Calculated properties

Task: estimate the r2SCAN+rVV10 result for Fm-3m Cu(111) on Fddd SrN6(001), fit 4.
Answer: shortest interatomic distance across the interface 2.17 Å and interface dipole potential 0.470 eV

Task: estimate the r2SCAN+rVV10 result for ZnTiO3(0001) (R-3) with an Ag(111) (Fm-3m) overlayer (remark: this method failed a lab check: work of separation).
Answer: work of interfacial separation 1.10 J m-2

Task: estimate the r2SCAN+rVV10 with HSE06 band edges result for C2/c Y2GeO5(20-1) on P63/mmc MoTe2(0001), fit 2.
Answer: barrier height for holes going from Y2GeO5 to MoTe2 -2.23 eV and barrier height for electrons going from MoTe2 to Y2GeO5 2.42 eV

Task: estimate the r2SCAN+rVV10 result for the interface between Al3Sc(111) and corundum-type Al2O3(01−12) (remark: this method failed a lab check: a work of adhesion's change between two substrates).
Answer: work of separation (WoS) 1.25 J m-2, work of adhesion (capped at twice the metal surface energy) 1.25 J m-2 and equilibrium wetting angle θ_eq 99.8 deg

Task: estimate the r2SCAN+rVV10 result for I41/amd YSi2(001) on Pn-3m Ag2O(110).
Answer: shortest interatomic distance across the interface 1.65 Å and interface dipole potential -0.0799 eV

Q: What does r2SCAN give for Sr3WO6 [P21/c]?
A: The mass density is 6.11 g/cc, the signed distance to the hull of all other phases (positive above) is 6 meV atom⁻¹ and the cohesion energy is 6.03 eV/atom.

Task: estimate the r2SCAN result for TcTi deposited on amorphous Al2O3 (remark: a learned potential made the glass; this method failed a lab check: effective work function on HfO₂).
Answer: eWF 4.01 eV

Task: estimate the r2SCAN+rVV10 result for Al(110) (Fm-3m) with a CoSn(10-10) (P6/mmm) overlayer, fit 4.
Answer: work of interfacial separation 2.57 J m-2, shortest interatomic distance across the interface 2.27 Å and contact potential difference Φ(CoSn) − Φ(Al) 0.145 eV